{"formula": "Fe5Si", "sg": "P4/mmm", "case": "(101)-oriented surface, t_film = 10.6 Å", "xc": "mBEEF", "work function φ [eV]": 3.96}